{"formula": "low-density a-InGaZnO4 (ρ = 4.75 g/cm³)", "case": "Zn atom (bonded to 4 O; 3.40 Å from the defect) at interstitial H (charge +1; as a hydroxyl; nearest metals Ga at 2.4 Å, In at 2.6 Å, Zn at 2.8 Å, Ga at 3.2 Å and Zn at 3.3 Å)", "xc": "r2SCAN meta-GGA", "remark": "such values missed their lab check; a learned potential made the glass", "⁶⁷Zn NMR quadrupolar coupling parameter C_Q [MHz]": 13.5, "quadrupolar asymmetry": 0.66}